Crystal & Space group & System & Method & Result \\
\hline
Mo6AlGe & P-4m2 & - & r2SCAN & density 9.30 g/cm³; energy above competing phases 5 meV/atom; cohesive energy 5.37 eV/atom; states at Fermi level 0.50 per eV per atom \\
LiCe3S6 & Cmc2_1 & - & r2SCAN+rVV10 & density 4.38 g/cm³; energy above competing phases 40 meV/atom; cohesive energy 5.36 eV/atom \\
Ba2Mn2As2O & C2/m & - & r2SCAN & formation energy -1.52 eV/atom \\
MgHf3N4(3 1 -1) surface & C2/m & - & r2SCAN & surface energy 1.57 J/m2 \\
CaNb8O14 & Pbam & - & r2SCAN & shear modulus 101 GPa; Young's modulus 258 GPa \\
Hf2NbC3 & P-3m1 & - & r2SCAN & density 11.17 g/cm³; energy above competing phases 0 meV/atom; cohesive energy 7.95 eV/atom; states at Fermi level 0.25 per eV per atom \\
Ca2Sn3O8 & C2/m & - & HISS & computed band gap by HISS 5.29 eV; computed excess of the least direct gap over the band gap by HISS 0.28 eV \\
Cu2In2SeS3 & C2 & V_Cu^0 & r2SCAN & change of the net moment by a vacancy 0.00 μB \\
ScHfRu2 & Fm-3m & (110) surface & r2SCAN+rVV10 & surface energy 2.68 J/m2 \\
CuMg2InS4 & Pmn2_1 & - & r2SCAN & shear modulus 23 GPa; Young's modulus 61 GPa \\
Y2Ni5Cu5 & Pmmm & - & r2SCAN & elongation of the equilibrium shape 1.04; flatness of the equilibrium shape 1.02; mean surface energy of the equilibrium shape 1.836 J/m²; formation energy of a 5 nm particle -0.053 eV per atom; sphericity of the equilibrium shape 0.96 \\
MgZrN2 & I41/amd & neutral N vacancy & r2SCAN & change of the net moment by a vacancy 0.00 μB \\